Formula  System  Functional  Remark  Binding energy Eb of the molybdenum 3d5/2 level with respect to the Fermi energy after calibration to one experimental line [eV]  Mo 3d5/2 binding energy shift relative to the substrate peak [eV]
(110) surface of molybdenum with a 2×1 superstructure of oxygen in threefold hollows at half-monolayer coverage  surface Mo atom (bonded to O and 10 Mo, and to Cl of the adsorbate; 1.1 Å below the adsorbate-free surface's top heavy atom) beside reacted HCl (split into Cl (on Mo) and H (on Mo)), adsorption density 0.89 nm⁻²  PBEsol ΔSCF on r2SCAN+rVV10 geometries  other products may be lower  228.07  0.17